Simulation summary

We ran TM on Zn5Pb3Si4 [No. 215] (remark: doubtful: the cell and its end members may not have kept one structure) and found that its energy relative to the composition-weighted average of Zn2Si and Pb2Si in their Fm-3m forms is 165.5 meV per atom. When ZnPbSi [F-43m] is calculated with PET-MAD-S 1.6 (machine-learned potential), the energy relative to the composition-weighted average of Zn2Si and Pb2Si in their Fm-3m forms is 195.8 meV per atom.